Calculated properties

When a surface Hf atom (bonded to 3 O and 4 F, and to F of the adsorbate; 2.2 Å below the adsorbate-free surface's top heavy atom) beside intact adsorbed WF6 on fluorinated m-HfO2(-111) at a coverage of 18.3 F atoms nm⁻² (coverage = 0.76/nm2) is calculated with PBEsol ΔSCF on r2SCAN+rVV10 geometries (remark: its lab check passed, but had no case like this; the surface is metastable, as it has a lower form; its calibration, in a metal, may not carry over; a bond of the surface opens; less sure for a transition metal in a compound), the binding energy Eb of the hafnium 4f7/2 level with respect to the vacuum level of the surface without adsorbates (calibrated to one measured line) is 24.33 eV.